crystal, case, theory, remark, result
2H-phase WSe2 (P63/mmc) with 1% Cl-for-Se substitution (dopant concentration 3.2×10²⁰ cm⁻³), "bulk layered host at its undoped r2SCAN+rVV10 lattice constants, regularly spaced neutral dopants, without spin-orbit effects", TASK on r2SCAN+rVV10 geometries, not checked against measurements, shift of the valence band edge on doping (aligned at the host's cores) -0.015 eV; spectral weight kept by the valence band edge 99 %; share of the valence band edge on Cl 0.1 %; spin splitting of the valence band edge (minority minus majority) 0.007 eV; shift of the conduction band edge on doping (aligned at the host's cores) -0.045 eV; spectral weight kept by the conduction band edge 85 %
BAs (F-43m) with C replacing 1.56% of the As atoms (5.7×10²⁰ cm⁻³), "non-SOC calculation, ordered array of neutral impurities, host at its undoped r2SCAN lattice constants", TASK on r2SCAN geometries, not checked against measurements, shift of the valence band edge on doping (aligned at the host's cores) 0.038 eV; spectral weight kept by the valence band edge 99 %; share of the valence band edge on C 1.1 %; shift of the conduction band edge on doping (aligned at the host's cores) 0.034 eV; spectral weight kept by the conduction band edge 99 %; share of the conduction band edge on C 0.1 %